r²SCAN run on In4CdAg7 (C2/m) finished: volume per atom = 20.0 Å3/atom